Calculated properties

* C54 TiGe2(001), 10.9 Å slab: WC N(E) within ~0.2 eV of EF 0.747 states/eV per atom
* InCuO2 (space group R3m, No. 160): DFT-PBEsol N(E) within ~0.2 eV of EF 0.382 states/eV per atom, ⟨vF⟩ 1.916 10⁵ m/s